First-principles data

Calculations on a neutral boron antisite on the rhodium site (B_Rh) in MgRh₃B in No. 221 (35-site supercell, all Δμ = 0 relative to the elemental phases) with PET-MAD-S 1.6 (machine-learned potential) yield a defect formation energy of 0.70 eV.
With PET-OMAD-S (machine-learned potential), we obtain for a neutral vacancy on the selenium sublattice (V_Se) (site 2 of 2) in Y₆SiAs₂Se₃ in No. 12 (36-site supercell, all Δμ = 0 relative to the elemental phases) a defect formation energy of 4.49 eV.
Calculations on a neutral chromium antisite on the zirconium site (Cr_Zr) in CrTiZrN₃ in No. 107 (30-site supercell, all Δμ = 0 relative to the elemental phases) with PET-OMat-S (machine-learned potential) yield a defect formation energy of 2.59 eV.
Calculations on a neutral vacancy on the niobium sublattice (V_Nb) (8-fold site) in Nb₇Ir₆ in No. 166 (supercell of 52 atoms, under iridium-rich conditions) with PET-OMat-S (machine-learned potential) yield a defect formation energy of 2.48 eV.
With HSE06, we obtain for a neutral Ru-on-Fe antisite in ScRuFe2C in P4/mmm (30-atom cell, from the pure elements) (remark: doubtful: it includes the strain energy of another functional's geometry) a defect formation energy of -0.73 eV.
With r²SCAN+rVV10, we obtain for a neutral selenium antisite on the hafnium site (Se_Hf) in HfPtSe₂Te₂ in No. 164 (24-site supercell, all Δμ = 0 relative to the elemental phases) a defect formation energy of 4.12 eV.
With LDA, we obtain for a neutral vacancy on the germanium sublattice (V_Ge) (site 4 of 9) in Sn₃Ge₁₃ in No. 8 (supercell of 32 atoms, under tin-rich conditions) (remark: doubtful: it includes the strain energy of another functional's geometry) a defect formation energy of 2.38 eV.
Calculations on a neutral Te vacancy (site 6 of 8) in SnGeTe2 in Cm (48-atom cell, from the pure elements) with MACE-MPA-0 (machine-learned potential) yield a defect formation energy of 1.70 eV.
Calculations on a neutral vacancy on the tantalum sublattice (V_Ta) (site 3 of 3) in Ta₅WC₆ in No. 12 (36-site supercell, all Δμ = 0 relative to the elemental phases) with r²SCAN (remark: doubtful) yield a defect formation energy of 3.03 eV.
With PET-OMAD-S (machine-learned potential), we obtain for a neutral vacancy on the tin sublattice (V_Sn) (12-fold site) in Y₂Sn₃Sb in No. 141 (24-site supercell, all Δμ = 0 relative to the elemental phases) a defect formation energy of 1.58 eV.
With PET-MAD-S 1.6 (machine-learned potential), we obtain for a neutral native silicon interstitial (Siᵢ) in SnSi₄ in No. 8 (supercell of 30 atoms, under tin-rich conditions) a defect formation energy of 3.22 eV.
With PBEsol, we obtain for a neutral vacancy on the rhodium sublattice (V_Rh) (next to 3 Cu and 9 Rh) in Rh₃Cu in No. 187 (supercell of 36 atoms, under copper-rich conditions) a defect formation energy of 1.99 eV.